DFT results

CuO, (101) film, about 8 Å thick by DFT (PBEsol) => work function Φ 5.40 eV
anti-CdI2-type dititanium monoxide(10-10) surface, 12.9 Å film by DFT (PBE) => work function Φ 3.63 eV